{"formula": "HfZrO4", "sg": "Pc", "case": "F on O's site next to Y on Zr's site, polar orthorhombic phase, Hf and Zr in alternate (001) planes, charge -2, on the O site with 2 Zr at 2.04 to 2.16 Å and 1 Hf at 2.13 Å, atom: Zr with 6 O at 2.10 to 2.42 Å and 1 F at 2.32 Å, 2.3 Å from the defect", "xc": "r2SCAN ΔSCF", "remark": "such values missed their lab check, which had only other elements", "core-level Zr 3d binding-energy shift (relative to the perfect crystal) [eV]": -2.09, "initial-state part of the Zr 3d shift (relative to the perfect crystal) [eV]": -1.07, "final-state (screening) part of the Zr 3d shift (relative to the perfect crystal) [eV]": -1.02}
{"formula": "interface model of orthorhombic Hf0.5Zr0.5O2(100) on a-SiO2", "case": "Zr atom (bonded to 7 O at 2.10 to 2.35 Å; 3.8 Å from the defect's centre; 1.3 Å into the orthorhombic Hf0.5Zr0.5O2 from the interface) at an O vacancy with added N (charge +5; 1.4 Å into the amorphous SiO2 from the interface) in a stack", "xc": "r2SCAN ΔSCF on HSE06 geometries", "remark": "atoms' shifts narrowly missed their lab check; one small model of the interface; the alloy is an ordered stand-in; includes a wider rearrangement of the stack; atoms move off their sites; a final state kept from drawing electrons into an empty level", "core-level Zr 3d binding-energy shift (relative to the mean line inside the orthorhombic Hf0.5Zr0.5O2 without the defect) [eV]": 1.41}
{"formula": "amorphous ZrO2 capacitor with TiN(001) electrodes and 5.2 excess O atoms per nm²", "case": "Zr atom (bonded to 5 O at 2.05 to 2.18 Å and 1 N at 2.72 Å; 2.4 Å from the defect's centre; 2.7 Å into the amorphous ZrO2 from the electrode's outer plane) at an O vacancy (1.9 Å into the amorphous ZrO2 from the electrode's outer plane) in a stack", "xc": "PBEsol ΔSCF on r2SCAN geometries", "remark": "atoms' shifts narrowly missed their lab check; one small model of the interface; a lower structure may be missing; a final state screened by an electron from the metal, up to 1 eV under the poorly screened one", "core-level Zr 3d binding-energy shift (relative to the same atom without the defect) [eV]": -0.36, "initial-state part of the Zr 3d shift (relative to the same atom without the defect) [eV]": 0.21, "final-state (screening) part of the Zr 3d shift (relative to the same atom without the defect) [eV]": -0.57}
{"formula": "wurtzite aluminum nitride", "case": "Zr_Al-N_i pair, charge -2, atom: Zr with 6 N at 2.09 to 2.94 Å, part of the defect", "xc": "r2SCAN ΔSCF", "remark": "such values missed their lab check, which had only other elements", "core-level Zr 3d binding-energy shift (relative to Zr on Al's site at charge +1) [eV]": -2.41, "initial-state part of the Zr 3d shift (relative to Zr on Al's site at charge +1) [eV]": -2.24, "final-state (screening) part of the Zr 3d shift (relative to Zr on Al's site at charge +1) [eV]": -0.17}
{"formula": "Hf0.5Zr0.5O2/SiO2 on Si(001)", "case": "Zr atom (bonded to 6 O at 1.98 to 2.30 Å; 2.4 Å from the defect's centre; 3.2 Å into the amorphous Hf0.5Zr0.5O2 from the SiO2/Hf0.5Zr0.5O2 interface nearest the channel's lower face) at an O vacancy (charge +2; 0.9 Å into the amorphous Hf0.5Zr0.5O2 from the SiO2/Hf0.5Zr0.5O2 interface nearest the channel's lower face) in a stack", "xc": "r2SCAN ΔSCF on HSE06 geometries", "remark": "atoms' shifts narrowly missed their lab check; one small model of the interface; includes a wider rearrangement of the stack; atoms move off their sites; without the defect, a final state kept from drawing electrons into an empty level; a final state kept from drawing electrons into an empty level", "core-level Zr 3d binding-energy shift (relative to the same atom without the defect) [eV]": -0.04}
{"formula": "amorphous ZrO2 on an amorphous SiO2 substrate", "case": "Zr atom (bonded to 6 O at 1.94 to 2.55 Å; 2.8 Å from the defect's centre; 1.8 Å into the amorphous ZrO2 from the interface) at interstitial H (charge +1; 0.9 Å into the amorphous ZrO2 from the interface) in a stack", "xc": "HSE06 ΔSCF", "remark": "atoms' shifts narrowly missed their lab check; one small model of the interface; includes a wider rearrangement of the stack", "core-level Zr 3d binding-energy shift (relative to the mean line inside the amorphous ZrO2 without the defect) [eV]": 0.27}
{"formula": "alpha-aluminium oxide", "case": "La_Al-Zr_Al pair, charge +1, atom: Zr with 6 O at 2.01 to 2.09 Å, part of the defect", "xc": "r2SCAN ΔSCF", "remark": "such values missed their lab check, which had only other elements", "core-level Zr 3d binding-energy shift (relative to Zr on Al's site at charge +1) [eV]": -0.33, "initial-state part of the Zr 3d shift (relative to Zr on Al's site at charge +1) [eV]": -0.35, "final-state (screening) part of the Zr 3d shift (relative to Zr on Al's site at charge +1) [eV]": 0.02}
{"formula": "cubic yttrium(III) oxide", "sg": "Ia-3", "case": "Ge_Y-Zr_Y pair, charge 0, on the Y site with 6 O at 2.28 Å and the Y site with 6 O at 2.25 to 2.33 Å, atom: Zr with 6 O at 2.00 to 2.30 Å, part of the defect", "xc": "r2SCAN ΔSCF", "remark": "such values missed their lab check, which had only other elements", "core-level Zr 3d binding-energy shift (relative to Zr on Y's site at charge +1) [eV]": -0.71, "initial-state part of the Zr 3d shift (relative to Zr on Y's site at charge +1) [eV]": -0.66, "final-state (screening) part of the Zr 3d shift (relative to Zr on Y's site at charge +1) [eV]": -0.05}
{"formula": "monoclinic zirconium oxide", "sg": "P21/c", "case": "Cl_O-La_Zr pair, charge 0, on the O site with 3 Zr at 2.05 to 2.16 Å, atom: Zr with 6 O at 2.05 to 2.30 Å and 1 Cl at 2.46 Å, 2.5 Å from the defect", "xc": "r2SCAN ΔSCF", "remark": "such values missed their lab check, which had only other elements", "core-level Zr 3d binding-energy shift (relative to the perfect crystal) [eV]": 0.02, "initial-state part of the Zr 3d shift (relative to the perfect crystal) [eV]": 0.09, "final-state (screening) part of the Zr 3d shift (relative to the perfect crystal) [eV]": -0.07}
{"formula": "amorphous ZrO2 on an amorphous Al2O3 substrate", "case": "Zr atom (bonded to 5 O at 2.05 to 2.14 Å; 2.5 Å from the defect's centre; 0.9 Å into the amorphous ZrO2 from the interface) at an O vacancy (charge -1; spin moment 1 μB; 1.9 Å into the amorphous ZrO2 from the interface) in a stack", "xc": "r2SCAN ΔSCF on HSE06 geometries", "remark": "atoms' shifts narrowly missed their lab check; one small model of the interface; the mean of any spin-split line; includes a move of the unpaired electrons, which photoemission may not show", "core-level Zr 3d binding-energy shift (relative to the mean line inside the amorphous ZrO2 without the defect) [eV]": -1.91}